Calculated properties

Formula	Case	Functional	Remark	Result
amorphous Si₃N₄ film surface with NH₂ and NH site densities of 4.3 and 4.3 nm⁻², respectively	methoxo(methyl)bis(methylcyclopentadienyl)hafnium adsorbed on a full inhibitor layer of acetylacetone (enol) (bound by Hacac + NH2* → C5H7O2* + NH3; 3.4 per nm²), less one molecule per cell,, 1.16 nm² cell, gas at 10 Pa	transition-state theory on optB88-vdW//r2SCAN+rVV10	not checked against measurements; one patch of a glass that a learned potential made; the slab has a lower form; with estimated vibrations	log10 of the equilibrium fractional coverage by the intact molecule at 250 °C, ignoring reactions -4.2
amorphous Al₂O₃ surface with an OH density of 7.2 nm⁻²	dicarbonyl(methylcyclopentadienyl)(nitrosyl)molybdenum adsorbed on a full inhibitor layer of acetylacetone (enol) (bound by Hacac + OH* → C5H7O2* + H2O; 3.6 per nm²), 1.11 nm² cell, gas at 10 Pa	transition-state theory on rev-vdW-DF2//r2SCAN+rVV10	not checked against measurements; one patch of a glass that a learned potential made; the slab has a lower form; with estimated vibrations	log10 of the equilibrium fractional coverage by the intact molecule at 250 °C, ignoring reactions -9.6
amorphous SiO₂ surface with an OH density of 4.1 nm⁻²	tetrakis(dimethylamido)hafnium adsorbed on a full inhibitor layer of 1,3-diisopropylimidazol-2-ylidene (bound by IiPr + H* → C9H17N2*; 0.7 per nm²), 1.45 nm² cell, gas at 10 Pa	transition-state theory on rev-vdW-DF2//r2SCAN+rVV10	not checked against measurements; one patch of a glass that a learned potential made; the slab has a lower form; with estimated vibrations	log10 of the equilibrium fractional coverage by the intact molecule at 250 °C, ignoring reactions -7.5
clean W(110)	MoCl5 adsorbed on a full inhibitor layer of hexanethiol (bound by HexSH → C6H13S* + ½ H2; 6.1 per nm²), 1.48 nm² cell, gas at 10 Pa	transition-state theory on r2SCAN+rVV10	not checked against measurements; each molecule is taken to wait as the bound ion; the adsorbed precursor is ionized, so this holds only at about one per cell; with estimated vibrations	log10 of the equilibrium fractional coverage by the intact molecule at 400 °C, ignoring reactions -3.3
clean TiN(100)	MoO2Cl2 adsorbed on a full inhibitor layer of trichloro(propyl)silane (bound by Si(nPr)Cl3 → SiC3H7Cl2* + Cl*; 1.7 per nm²), less one molecule per cell,, 1.78 nm² cell, gas at 10 Pa	transition-state theory on rev-vdW-DF2//r2SCAN+rVV10	not checked against measurements; its electronic state is in doubt; with estimated vibrations	log10 of the equilibrium fractional coverage by the intact molecule at 400 °C, ignoring reactions 0.0
clean Mo(110)	bis(cyclopentadienyl)dihydridomolybdenum adsorbed on a full inhibitor layer of acetic acid (bound by AcOH → C2H3O* + O* + ½ H2; 3.9 per nm²), less one molecule per cell,, 1.54 nm² cell, gas at 10 Pa	transition-state theory on rev-vdW-DF2//r2SCAN+rVV10	not checked against measurements; with estimated vibrations	log10 of the equilibrium fractional coverage by the intact molecule at 250 °C, ignoring reactions -3.2
clean Ru(0001)	tricarbonyl(trimethylenemethane)ruthenium adsorbed on a full inhibitor layer of methanesulfonic acid (bound by MeSO3H → CH3SO3* + ½ H2; 5.7 per nm²), less one molecule per cell,, 1.57 nm² cell, gas at 10 Pa	transition-state theory on optB88-vdW//r2SCAN+rVV10	not checked against measurements; with estimated vibrations	log10 of the equilibrium fractional coverage by the intact molecule at 250 °C, ignoring reactions -6.9
amorphous HfO2 with 6.7 OH per nm²	HfI4 adsorbed on a full inhibitor layer of aniline (bound by aniline + OH* → C6H6N* + H2O; 4.2 per nm²), 1.19 nm² cell, gas at 10 Pa	transition-state theory on r2SCAN+rVV10	not checked against measurements; one patch of a glass that a learned potential made; with estimated vibrations	log10 of the equilibrium fractional coverage by the intact molecule at 250 °C, ignoring reactions -9.3